- CaInGe (P63/mmc, no. 194), tantalum incorporated on the calcium sublattice (next to 6 Ge), 1-in-12 replacement: DFT-PBEsol mean density of states in a window of roughly ±0.4 eV centred on EF 0.321 states/eV per atom
- Mg2WPd9 (P4/mmm, no. 123), neutral vacant magnesium site, cell size N_atoms = 48: DFT-HSE06 mean density of states in a window of roughly ±0.4 eV centred on EF 0.455 states/eV per atom